DFT results

At the r2SCAN+D3(BJ)+SOC level, Sr4Ca6Pd3Ir (P1) shows a density of states within about 0.4 eV of the Fermi energy of 0.483 states/eV per atom.
At the r²SCAN level, a Mo-on-W substitution (3-fold site) in HfWN2 (P-6) (16.7% Mo) shows a density of states within about 0.4 eV of the Fermi energy of 0.151 states/eV per atom.